First-principles data

We ran GGA-PBE on Sn_Al (site 2 of 2) in rhombohedral Al₂GaInO₆ (R3, rhombohedral) (substitution level 1/8) and found that its calculated widest gap near the Fermi level is 2.350 eV and its calculated gap between filled and empty levels is 0.000 eV.
We ran GGA-PBE on HfTiS4 (Pc) and found that its hole mass (harmonic mean over directions) is 0.363 m_e.
We ran GGA-PBE on Nb_Ta in a sheet of TaS₂ (biaxially strained in plane by +4%, doped at 1 in 12) and found that its work function is 6.02 eV.
We ran r²SCAN on the (001) surface of Ni3In2Bi2 (C2/m) (5.1 Å film) and found that its mean distance to the nearest neighbour is 2.610 Å, its distance between the film's outermost nuclei is 3.563 Å and its shortest distance between two atoms is 2.587 Å.
When a (100) film of LaMnAs (about 8 Å thick (on the ordered crystal's own axes), with Y for the outermost La) is calculated with GGA-PBE, the net moment is 0.55 μB per atom.
When a 2D sheet of trigonal HfSeTe (P3m1, trigonal) (number of layers: 1) is calculated with PET-OMat-S (machine-learned potential) (remark: doubtful: it includes the strain energy of another functional's geometry), the energy of formation is -1.08 eV per atom.
We ran revPBE on WC-type NbN (P-6m2) and found that its density of states within about 0.2 eV of the Fermi level is 0.113 states/eV per atom.
We ran PBE0@PBE on Te substituting for Br in BiBr3 (P-31m) (5.56% Te) (remark: doubtful) and found that its calculated widest gap near the Fermi level is 2.406 eV.
When tetragonal PbSr₂BaO (P4/mmm, tetragonal) is calculated with PBE+D3(BJ) (remark: doubtful), the shear modulus (Hill average) is 28.24 GPa, the Young's modulus (Hill average) is 68.81 GPa, the Poisson's ratio (Hill average) is 0.218, the longitudinal speed of sound in a polycrystal is 3.632 km/s, the transverse speed of sound in a polycrystal is 2.180 km/s and the elastic Debye temperature is 231.2 K.
We ran GGA-PBEsol on HfZrN2 (P-6m2) and found that its density of states within about 0.2 eV of the Fermi level is 0.259 states/eV per atom.
We ran r2SCAN+D3(BJ) on a 2D sheet of Janus SnSSe (P3m1, trigonal) (2-layer stack) (remark: doubtful) and found that its ionization potential is 6.64 eV.
When δ-TiH2 (Fm-3m) is calculated with GGA-PBEsol, the density of states within about 0.2 eV of the Fermi level is 0.578 states/eV per atom and the mean Fermi velocity is 1.911 10⁵ m/s.